Relaxed structures from a DFT study of B on Al's site next to Si on Al's site in AlN (P63mc)

They can include metastable forms, forms that only their symmetry keeps from distorting, and reference structures, such as a clean host or a free molecule. Many lattices were held, and may come from another functional. Learned potentials proposed many of the starting structures, and made any amorphous part.

A supercell with the defect (34 Al, 1 B, 36 N and 1 Si atoms, charge +1), relaxed in r2SCAN:
72
Lattice="-7.7678 -2.6908 -4.9789 7.7678 2.6908 -4.9789 4.6607 -8.0725 4.9789" pbc="T T T"
N 1.561 -0.899 -8.095
N -1.527 -0.892 -8.048
Al 0.028 -1.781 -7.472
N -1.556 -4.476 -5.598
N 1.531 -4.517 -5.565
N 4.634 -4.466 -5.574
N -3.096 -1.799 -5.594
N 2.925 -1.798 -5.56
N 0.058 -1.741 -5.528
N 4.724 0.685 -5.467
Al 1.543 -6.307 -4.97
Al 4.655 -6.273 -4.983
Al -3.11 -3.591 -4.987
Al 0.001 -3.603 -4.973
Al 3.072 -3.579 -4.989
Al -1.568 -0.885 -4.964
Si 1.559 -0.926 -4.991
Al 6.258 1.78 -4.964
B 4.98 -0.709 -4.826
N 4.728 -0.858 -3.301
N 1.555 -0.89 -3.199
N -4.666 -6.269 -3.097
N -1.558 -6.252 -3.055
N 1.551 -6.284 -3.071
N 4.673 -6.282 -3.073
N -3.136 -3.606 -3.097
N -0.023 -3.593 -3.069
N 3.107 -3.593 -3.092
N 6.215 -3.588 -3.068
N -1.568 -0.914 -3.061
N 7.782 -0.879 -3.072
N 7.788 -6.305 -3.047
Al 3.154 -1.784 -2.614
Al -3.119 -7.166 -2.497
Al -0.009 -7.165 -2.478
Al 3.109 -7.169 -2.484
Al 6.218 -7.2 -2.51
Al -4.68 -4.485 -2.458
Al -1.603 -4.453 -2.456
Al 1.546 -4.486 -2.494
Al 4.66 -4.488 -2.488
Al 7.769 -4.501 -2.481
Al -3.098 -1.857 -2.452
Al -0.003 -1.8 -2.505
Al 6.236 -1.793 -2.521
Al 9.327 -1.797 -2.488
Al 4.679 0.912 -2.517
N 3.132 -1.775 -0.691
N -1.549 -9.861 -0.604
N 6.212 -7.3 -0.565
N 3.095 -7.174 -0.582
N -0.038 -7.14 -0.572
N 7.768 -4.563 -0.574
N 1.528 -4.476 -0.593
N 4.668 -4.502 -0.586
N 10.867 -4.51 -0.584
N 0.035 -1.778 -0.616
N -1.716 -4.329 -0.49
Al 0.003 -8.959 0.004
Al 7.797 -6.369 0.027
Al 1.538 -6.268 0.009
Al 4.647 -6.292 0.01
Al -1.612 -6.234 0.023
Al 0.004 -3.551 0.012
Al 3.106 -3.573 -0.027
Al 6.221 -3.596 0.005
Al 1.587 -0.891 -0.027
N 1.548 -6.283 1.907
N 4.658 -6.283 1.902
N 7.771 -6.283 1.908
Al 3.097 -7.182 2.495
Al 6.213 -7.161 2.483

A supercell with the defect (34 Al, 1 B, 36 N and 1 Si atoms, charge +1), relaxed in HSE06:
72
Lattice="-7.7678 -2.6908 -4.9789 7.7678 2.6908 -4.9789 4.6607 -8.0725 4.9789" pbc="T T T"
N 1.562 -0.899 -8.095
N -1.527 -0.892 -8.048
Al 0.029 -1.78 -7.472
N -1.555 -4.476 -5.598
N 1.531 -4.517 -5.565
N 4.634 -4.466 -5.574
N -3.096 -1.799 -5.595
N 2.929 -1.794 -5.557
N 0.06 -1.74 -5.527
N 4.724 0.68 -5.465
Al 1.543 -6.307 -4.97
Al 4.655 -6.273 -4.983
Al -3.111 -3.591 -4.987
Al 0.002 -3.603 -4.973
Al 3.072 -3.578 -4.99
Al -1.568 -0.885 -4.964
Si 1.559 -0.926 -4.991
Al 6.258 1.778 -4.964
B 4.978 -0.71 -4.828
N 4.728 -0.857 -3.306
N 1.555 -0.89 -3.202
N -4.666 -6.268 -3.097
N -1.558 -6.251 -3.055
N 1.551 -6.284 -3.071
N 4.673 -6.282 -3.073
N -3.136 -3.606 -3.097
N -0.023 -3.593 -3.068
N 3.107 -3.593 -3.091
N 6.215 -3.588 -3.068
N -1.568 -0.914 -3.06
N 7.782 -0.879 -3.071
N 7.788 -6.305 -3.046
Al 3.155 -1.783 -2.617
Al -3.119 -7.166 -2.497
Al -0.009 -7.165 -2.478
Al 3.109 -7.169 -2.484
Al 6.218 -7.201 -2.51
Al -4.68 -4.485 -2.456
Al -1.603 -4.452 -2.455
Al 1.546 -4.485 -2.494
Al 4.66 -4.488 -2.488
Al 7.769 -4.501 -2.481
Al -3.098 -1.858 -2.452
Al -0.002 -1.8 -2.506
Al 6.235 -1.792 -2.523
Al 9.327 -1.797 -2.488
Al 4.68 0.911 -2.518
N 3.132 -1.775 -0.694
N -1.549 -9.861 -0.604
N 6.212 -7.302 -0.564
N 3.095 -7.174 -0.581
N -0.039 -7.14 -0.572
N 7.768 -4.564 -0.574
N 1.526 -4.475 -0.592
N 4.668 -4.503 -0.585
N 10.866 -4.511 -0.583
N 0.035 -1.778 -0.616
N -1.721 -4.327 -0.488
Al 0.003 -8.959 0.004
Al 7.797 -6.371 0.027
Al 1.537 -6.267 0.008
Al 4.647 -6.293 0.01
Al -1.613 -6.233 0.023
Al 0.002 -3.55 0.012
Al 3.106 -3.572 -0.028
Al 6.221 -3.595 0.005
Al 1.588 -0.891 -0.027
N 1.548 -6.283 1.907
N 4.658 -6.283 1.903
N 7.772 -6.283 1.908
Al 3.097 -7.182 2.495
Al 6.213 -7.161 2.482

A supercell with the defect (34 Al, 1 B, 36 N and 1 Si atoms, charge +1), relaxed in PBEsol:
72
Lattice="-7.7678 -2.6908 -4.9789 7.7678 2.6908 -4.9789 4.6607 -8.0725 4.9789" pbc="T T T"
N 1.58 -0.904 -8.066
N -1.528 -0.906 -8.047
Al 0.034 -1.787 -7.479
N -1.548 -4.466 -5.61
N 1.563 -4.475 -5.566
N 4.639 -4.485 -5.572
N -3.078 -1.8 -5.606
N 0.141 -1.741 -5.53
N 3.158 -1.662 -5.48
N 4.672 0.678 -5.486
Al 1.554 -6.289 -4.977
Al 4.653 -6.291 -4.98
Al -3.103 -3.587 -4.992
Al 0.011 -3.6 -4.972
Al 3.116 -3.566 -4.972
Al -1.541 -0.89 -4.974
Si 1.614 -0.885 -4.967
Al 6.219 1.742 -4.97
B 4.706 -0.843 -4.914
N 4.668 -0.885 -3.3
N 1.561 -0.89 -3.186
N -4.664 -6.253 -3.072
N -1.558 -6.255 -3.065
N 1.554 -6.28 -3.076
N 4.672 -6.288 -3.069
N 7.789 -6.295 -3.058
N -3.118 -3.593 -3.11
N -0.023 -3.595 -3.067
N 3.102 -3.593 -3.08
N 6.209 -3.59 -3.073
N -1.562 -0.914 -3.07
N 7.768 -0.883 -3.077
Al 3.147 -1.79 -2.569
Al -3.113 -7.171 -2.495
Al -0.006 -7.166 -2.485
Al 3.106 -7.179 -2.49
Al 6.224 -7.191 -2.509
Al -4.637 -4.464 -2.463
Al -1.602 -4.463 -2.45
Al 1.543 -4.488 -2.485
Al 4.659 -4.491 -2.485
Al 7.767 -4.491 -2.49
Al -3.101 -1.845 -2.451
Al -0.004 -1.802 -2.501
Al 6.203 -1.783 -2.548
Al 9.321 -1.789 -2.494
Al 4.674 0.883 -2.539
N 3.124 -1.78 -0.662
N -1.544 -9.872 -0.595
N 6.22 -7.279 -0.561
N 3.102 -7.177 -0.585
N -0.033 -7.146 -0.578
N 1.509 -4.475 -0.581
N 4.66 -4.497 -0.579
N 7.77 -4.535 -0.581
N 10.861 -4.527 -0.581
N 0.022 -1.786 -0.61
N -1.773 -4.367 -0.508
Al 0.015 -8.963 -0.004
Al 1.539 -6.271 0.007
Al 4.648 -6.288 0.011
Al 7.803 -6.34 0.016
Al -1.608 -6.24 0.01
Al -0.06 -3.569 0.002
Al 3.092 -3.574 -0.013
Al 6.219 -3.583 -0.002
Al 1.578 -0.902 -0.01
N 1.553 -6.277 1.909
N 4.659 -6.285 1.906
N 7.771 -6.278 1.905
Al 3.098 -7.186 2.496
Al 6.218 -7.158 2.49

A supercell with the defect (34 Al, 1 B, 36 N and 1 Si atoms, charge +1), relaxed in RPBE:
72
Lattice="-7.7678 -2.6908 -4.9789 7.7678 2.6908 -4.9789 4.6607 -8.0725 4.9789" pbc="T T T"
N 1.579 -0.904 -8.067
N -1.528 -0.905 -8.046
Al 0.033 -1.787 -7.479
N -1.548 -4.466 -5.61
N 1.562 -4.476 -5.566
N 4.639 -4.485 -5.572
N -3.078 -1.8 -5.605
N 0.138 -1.741 -5.531
N 3.153 -1.666 -5.482
N 4.674 0.682 -5.487
Al 1.553 -6.289 -4.977
Al 4.653 -6.29 -4.981
Al -3.103 -3.587 -4.993
Al 0.01 -3.601 -4.972
Al 3.115 -3.566 -4.973
Al -1.542 -0.89 -4.974
Si 1.612 -0.886 -4.968
Al 6.22 1.744 -4.97
B 4.713 -0.84 -4.912
N 4.669 -0.885 -3.296
N 1.56 -0.89 -3.185
N -4.664 -6.254 -3.072
N -1.557 -6.256 -3.065
N 1.554 -6.281 -3.076
N 4.672 -6.288 -3.069
N 7.789 -6.295 -3.057
N -3.119 -3.594 -3.11
N -0.023 -3.596 -3.067
N 3.102 -3.594 -3.08
N 6.209 -3.59 -3.072
N -1.562 -0.914 -3.07
N 7.768 -0.883 -3.077
Al 3.147 -1.79 -2.569
Al -3.113 -7.17 -2.495
Al -0.006 -7.165 -2.485
Al 3.106 -7.178 -2.49
Al 6.224 -7.192 -2.51
Al -4.639 -4.465 -2.464
Al -1.602 -4.463 -2.451
Al 1.543 -4.488 -2.485
Al 4.659 -4.491 -2.485
Al 7.767 -4.491 -2.489
Al -3.101 -1.845 -2.452
Al -0.004 -1.802 -2.501
Al 6.204 -1.783 -2.546
Al 9.321 -1.789 -2.494
Al 4.674 0.884 -2.538
N 3.124 -1.781 -0.663
N -1.544 -9.871 -0.596
N 6.219 -7.278 -0.561
N 3.102 -7.177 -0.585
N -0.033 -7.146 -0.578
N 1.51 -4.475 -0.581
N 4.66 -4.497 -0.579
N 7.77 -4.536 -0.581
N 10.861 -4.526 -0.581
N 0.023 -1.786 -0.61
N -1.769 -4.368 -0.509
Al 0.015 -8.963 -0.004
Al 1.539 -6.271 0.007
Al 4.647 -6.288 0.011
Al 7.803 -6.34 0.016
Al -1.607 -6.24 0.01
Al -0.058 -3.569 0.001
Al 3.092 -3.574 -0.013
Al 6.219 -3.583 -0.002
Al 1.578 -0.902 -0.011
N 1.553 -6.277 1.909
N 4.659 -6.285 1.906
N 7.771 -6.278 1.905
Al 3.098 -7.186 2.496
Al 6.218 -7.158 2.49
